DFT results

We ran r2SCAN on LaPt3Sn (space group P4mm) and found that its n(Sn 5s) per atom summed over filled states is 1.4, its occupied Sn 5s band center relative to the Fermi level is -8.22 eV, its n(Sn 5p) per atom summed over filled states is 2.7 and its occupied Sn 5p band center relative to the Fermi level is -3.66 eV.